First-principles data

crystal	symmetry	system	theory	remark	N(E) within ~0.4 eV of E_F [states/eV per atom]
PtSi2	Fm-3m	Al substituting for Pt, 1 in 16	OFR2	-	0.288
Al₃NiPtRu	P4mm	Zn substituting for Pt, 1 of 4 replaced	r2SCAN+SOC	-	0.319
Y2Sc2O	P4/mmm	-	DFT-PBEsol	-	1.099
Ta3V8Au	P3m1	neutral V vacancy (site 3 of 4), 36-atom cell	DFT-HSE06	-	0.720
Ti4Co2Al5	P2/m	-	HSEsol	-	0.337
Mo₂TaZrS₈	P6̄m2	neutral missing Mo atom, cell size N_atoms = 36	rMS-RPBEl	-	0.319
TiZr₂HfSi₈	Amm2	Ta substituting for Zr, 1 of 8 replaced	DFT-PBEsol	-	0.296
Sn₂Y₂La₂O	I4/mmm	neutral missing O atom, cell size N_atoms = 35	DFT-r2SCAN	-	0.836
Sn₄IrRuCa₂	Amm2	Hf substituting for Ca (next to 3 Ir and 10 Sn), 1 of 8 replaced	DFT-PBEsol	-	0.450
Sn₃La₁₀Sb₃	P6̄2m	-	WC	-	1.068
TiHf₂Se₂Te₄	-	nanosheet	v2-sregTM	doubtful	0.261
TaCa₃O₆	R3̄	neutral Ca antisite on the Ta site (site 2 of 2), cell size N_atoms = 40	DFT-HSE06	-	0.756